We ran HSE06 on Zn on Si's site next to interstitial Cu in diamond cubic Si (space group Fd-3m) (charge 0, spin 1/2, about Cs symmetry, nucleus: Si with 4 Si at 2.36 to 2.37 Å, 3.82 Å from the atom with the most spin, mean of 2 alike) (remark: the isotropic part lacks core polarization) and found that its eigenvalue of A(²⁹Si) closest to zero is -8.31 MHz, its middle principal silicon-29 HFC value by magnitude is -8.85 MHz and its silicon-29 hyperfine interaction along the principal axis of strongest coupling is -21.2 MHz.

When Hf replacing Si in β-silicon nitride (charge -1, spin 1/2, about Cs symmetry, nucleus: Si with 4 N at 1.68 to 1.78 Å, 2.9 Å from the atom with the most spin, mean of 2 alike) is calculated with HSE06 (remark: the isotropic part lacks core polarization), the eigenvalue of A(²⁹Si) closest to zero is 7.70 MHz, the middle principal silicon-29 HFC value by magnitude is 8.07 MHz and the silicon-29 hyperfine interaction along the principal axis of strongest coupling is -11.5 MHz.

We ran HSE06 on P replacing Ge next to a vacancy on the Si sublattice in zinc blende Si$_{0.5}$Ge$_{0.5}$ (space group F-43m, #216) (an ordered alloy, charge -2, spin 1/2, about Cs symmetry, nucleus: Si with 4 Ge at 2.40 to 2.41 Å, 6.22 Å from the atom with the most spin, mean of 2 alike) (remark: the isotropic part lacks core polarization) and found that its eigenvalue of A(²⁹Si) closest to zero is -6.52 MHz, its middle principal silicon-29 HFC value by magnitude is -6.83 MHz and its silicon-29 hyperfine interaction along the principal axis of strongest coupling is -9.60 MHz.

When a vacancy on the O sublattice next to a vacancy on the Si sublattice in α-quartz silica (space group P3$_2$21, #154) (charge -1, spin 1/2, about C1 symmetry, nucleus: Si with 4 O at 1.60 to 1.62 Å, 6.52 Å from the atom with the most spin) is calculated with HSE06 (remark: the isotropic part lacks core polarization), the eigenvalue of A(²⁹Si) closest to zero is -1.11 MHz, the middle principal silicon-29 HFC value by magnitude is -1.19 MHz and the silicon-29 hyperfine interaction along the principal axis of strongest coupling is -2.42 MHz.

We ran HSE06 on N replacing C next to F in an interstitial position in 4H-silicon carbide (4H polytype, charge +1, spin 1/2, on the quasi-cubic site of C, about Cs symmetry, nucleus: Si with 4 C at 1.87 to 1.91 Å, 2.44 Å from the atom with the most spin) (remark: this charge is never the stable one; the isotropic part lacks core polarization) and found that its eigenvalue of A(²⁹Si) closest to zero is -20.6 MHz, its middle principal silicon-29 HFC value by magnitude is -20.7 MHz and its silicon-29 hyperfine interaction along the principal axis of strongest coupling is -21.5 MHz.

We ran HSE06 on F on O's site next to a vacancy of N in Si2N2O (space group Cmc21) (charge -1, spin 1/2, about C1 symmetry, nucleus: Si with 1 O at 1.64 Å, 2 N at 1.74 to 1.76 Å and 1 Si at 2.52 Å, 3.6 Å from the atom with the most spin) (remark: the isotropic part lacks core polarization) and found that its eigenvalue of A(²⁹Si) closest to zero is -242 MHz, its middle principal silicon-29 HFC value by magnitude is -243 MHz and its silicon-29 hyperfine interaction along the principal axis of strongest coupling is -276 MHz.